Task: estimate the DFT-PBEsol result for hexagonal Si2GeSn [P-6m2].
Answer: lattice parameter a 4.052 Å and unit-cell edge length c 13.45 Å

Q: What does DFT-PBEsol give for substitutional oxygen on the nitrogen site (site 7 of 8) in monoclinic GeSi5N8 [Pm] (1 in every 16 substituted)?
A: The lattice parameter a is 7.694 Å, the cell length b is 2.947 Å, the unit-cell edge length c is 7.737 Å, the mean dopant–neighbour distance over the 3 closest atoms is 1.821 Å and the relative change in mean atomic volume is 1.136 %.

Q: What does DFT-PBEsol give for substitutional tungsten on the vanadium site in orthorhombic MoVB4 [Pmmm] (1 in every 4 substituted)?
A: The lattice parameter a is 3.028 Å, the cell length b is 3.130 Å, the unit-cell edge length c is 5.248 Å, the mean dopant–neighbour distance over the 12 closest atoms is 2.364 Å and the relative change in mean atomic volume is 1.480 %.

Q: What does DFT-PBE give for substitutional zinc on the copper site in rhombohedral Al4CuRu [R-3m] (14.3% Zn substitution)?
A: The lattice parameter a is 4.128 Å, the unit-cell edge length c is 20.47 Å, the mean dopant–neighbour distance over the 8 closest atoms is 2.617 Å and the relative change in mean atomic volume is 0.684 %.

Q: What does DFT (LDA) give for substitutional indium on the germanium site (site 1 of 2) in rhombohedral ZnMgGe2O6 [R3] (1 in every 8 substituted)?
A: The lattice parameter a is 4.978 Å, the unit-cell edge length c is 13.65 Å, the mean dopant–neighbour distance over the 6 closest atoms is 2.099 Å and the relative change in mean atomic volume is 2.109 %.

Q: What does DFT-PBEsol give for tetragonal GaSb [I-4m2] (at a (001) biaxial strain of +3%)?
A: The lattice parameter a is 4.452 Å and the unit-cell edge length c is 5.942 Å.

Task: estimate the DFT-PBEsol result for substitutional indium on the zinc site in rhombohedral ZnCu [R-3m] (1 in every 16 substituted).
Answer: lattice parameter a 2.637 Å, unit-cell edge length c 12.57 Å, mean dopant–neighbour distance over the 12 closest atoms 2.684 Å and relative change in mean atomic volume 2.135 %

Experiment gives CoPt (P4/mmm) a density of 15.5 g/cm³ (permanent magnet grade).
Task: estimate the DFT-PBEsol result for CoPt [C2/m].
Answer: lattice parameter a 8.777 Å, cell length b 2.665 Å, unit-cell edge length c 4.514 Å, crystallographic density D_x 16.33 g/cc, mean nearest-neighbour distance 2.553 Å and lattice angle β of the conventional cell 101.8 degrees

Q: What does DFT-PBE give for an ultrathin sheet of SnSb2Se2Te2?
A: The lattice parameter a is 4.220 Å, the mean nearest-neighbour distance is 2.927 Å, the vertical distance between the top and bottom atoms is 11.30 Å and the average nearest-neighbor distance around Sn (CN = 3) is 2.802 Å.

In the lab, GeSb2Te4 (R-3m) shows a = 4.25, c = 41 Å (trigonal).
Task: estimate the DFT-r2SCAN result for rhombohedral GeSb2Te4 [R-3m].
Answer: lattice parameter a 4.302 Å and unit-cell edge length c 39.12 Å

Q: What does DFT-PBE give for a film with its surfaces parallel to the (10-10) planes of TiAgGe (with a thickness of about 12 Å, orientation given in the ordered crystal's own axes)?
A: The lattice parameter a is 3.902 Å, the cell length b is 6.739 Å, the mean nearest-neighbour distance is 2.609 Å and the vertical distance between the top and bottom atoms is 9.948 Å.

Q: What does rVV10 give for substitutional antimony on the tin site in rhombohedral PbSnSeTe [R3m] (1 in every 7 substituted)?
A: The lattice parameter a is 4.485 Å, the unit-cell edge length c is 22.33 Å, the mean dopant–neighbour distance over the 6 closest atoms is 3.093 Å and the relative change in mean atomic volume is -0.778 %.

Task: estimate the DFT-PBEsol result for trigonal WTa3C2 [P3m1].
Answer: lattice parameter a 3.086 Å and unit-cell edge length c 9.667 Å

Task: estimate the DFT-PBE result for monoclinic MoW4 [C2/m].
Answer: lattice parameter a 13.12 Å, cell length b 4.496 Å, unit-cell edge length c 2.755 Å, crystallographic density D_x 17.15 g/cc, mean nearest-neighbour distance 2.753 Å and lattice angle β of the conventional cell 98.02 degrees

Q: What does DFT-r2SCAN give for S substituting for Te (next to 6 In) in In2GaTe3 [P-3m1] (1 in 12)?
A: The lattice parameter a is 4.293 Å, the unit-cell edge length c is 10.53 Å, the mean dopant–neighbour distance over the 6 closest atoms is 2.959 Å and the relative change in mean atomic volume is -2.397 %.

Task: estimate the DFT-r2SCAN result for rhombohedral Pb2GeSn [R3m].
Answer: lattice parameter a 4.627 Å and unit-cell edge length c 22.85 Å

Q: What does DFT-PBE give for Al substituting for Si (site 1 of 4) in SnSi2C3 [Cm] (1 in 8)?
A: The lattice parameter a is 17.13 Å, the cell length b is 3.263 Å, the unit-cell edge length c is 5.677 Å, the mean dopant–neighbour distance over the 4 closest atoms is 2.039 Å and the relative change in mean atomic volume is 1.091 %.

Q: What does DFT-PBEsol give for CdZnO2 [P4/mmm]?
A: The lattice parameter a is 3.193 Å and the unit-cell edge length c is 4.502 Å.

Q: What does rev-vdW-DF2 give for tetragonal PbMgO2 [P4mm]?
A: The lattice parameter a is 3.996 Å, the unit-cell edge length c is 13.50 Å, the crystallographic density D_x is 6.088 g/cc, the mean nearest-neighbour distance is 2.146 Å and the mean interlayer distance is 13.50 Å.

Task: estimate the DFT-PBEsol result for substitutional zinc on the iron site (next to 8 Co and 4 Fe) in tetragonal Ni3Co2Fe5 [P4/mmm] (10% Zn substitution).
Answer: lattice parameter a 2.492 Å, unit-cell edge length c 17.45 Å, mean dopant–neighbour distance over the 12 closest atoms 2.487 Å and relative change in mean atomic volume 0.590 %

Q: What does PBE+D3(BJ) give for substitutional selenium on the sulfur site (site 4 of 4) in orthorhombic ReMo3S8 [Pmm2] (1 in every 16 substituted)?
A: The lattice parameter a is 3.143 Å, the cell length b is 12.13 Å, the unit-cell edge length c is 5.464 Å, the mean dopant–neighbour distance over the 3 closest atoms is 2.522 Å and the relative change in mean atomic volume is 1.239 %.

Task: estimate the DFT-r2SCAN result for orthorhombic Si6C5Sn [Pmm2] (remark: doubtful: the k-mesh, or the interpolation on it, may be too coarse).
Answer: lattice parameter a 3.086 Å

Task: estimate the DFT-PBEsol result for HfWN2 [P-3m1].
Answer: lattice parameter a 2.909 Å, unit-cell edge length c 5.841 Å, crystallographic density D_x 15.14 g/cc, mean nearest-neighbour distance 2.208 Å and min. internuclear distance 2.189 Å

Measurements on Cs2SnCl6 (Fm-3m) find a = 10.37 Å (K2PtCl6 type (J1_1)).
Task: estimate the DFT-PBE result for vacancy-ordered double perovskite Cs2SnCl6 [Fm-3m].
Answer: lattice parameter a 10.76 Å

Q: What does DFT (LDA) give for substitutional iron on the nickel site (site 2 of 2) in tetragonal Ni3CoSi8 [P4/mmm] (1 in every 12 substituted)?
A: The lattice parameter a is 3.749 Å, the unit-cell edge length c is 10.63 Å, the mean dopant–neighbour distance over the 8 closest atoms is 2.272 Å and the relative change in mean atomic volume is -0.452 %.

Q: What does DFT-PBEsol give for substitutional boron on the carbon site (site 1 of 2) in monoclinic Si3CGe2 [Cm] (1 in every 6 substituted)?
A: The lattice parameter a is 12.22 Å, the cell length b is 3.582 Å, the unit-cell edge length c is 10.39 Å, the mean dopant–neighbour distance over the 4 closest atoms is 2.067 Å and the relative change in mean atomic volume is 0.670 %.

Task: estimate the DFT-PBEsol result for orthorhombic SnSiO4 [Cmmm].
Answer: lattice parameter a 6.273 Å, cell length b 6.435 Å, unit-cell edge length c 2.954 Å, crystallographic density D_x 5.871 g/cc, mean nearest-neighbour distance 1.838 Å and min. internuclear distance 1.760 Å

Task: estimate the DFT-PBE result for rhombohedral Si5P6O25 [R-3].
Answer: lattice parameter a 7.981 Å and unit-cell edge length c 24.38 Å

Q: What does DFT-PBEsol give for As substituting for P in TiWCP [R3m] (1 in 7)?
A: The lattice parameter a is 3.138 Å, the unit-cell edge length c is 17.66 Å, the mean dopant–neighbour distance over the 6 closest atoms is 2.613 Å and the relative change in mean atomic volume is 0.813 %.

Q: What does DFT-PBEsol give for rhombohedral Al2B3N5 [R3m]?
A: The lattice parameter a is 2.783 Å and the unit-cell edge length c is 34.30 Å.

Task: estimate the PBE+D3(BJ) result for substitutional bromine on the tellurium site (3-fold site) in monoclinic PdPtTe2S2 [Pm] (1 in every 8 substituted).
Answer: lattice parameter a 4.724 Å, cell length b 3.805 Å, mean dopant–neighbour distance over the 3 closest atoms 2.599 Å and relative change in mean atomic volume 0.768 %

Task: estimate the PBE+D3(BJ) result for monoclinic Bi2SbAsSeTe5 [Pm].
Answer: lattice parameter a 7.329 Å, cell length b 4.230 Å, unit-cell edge length c 10.15 Å, crystallographic density D_x 7.240 g/cc, mean nearest-neighbour distance 2.955 Å and lattice angle β of the conventional cell 104.0 degrees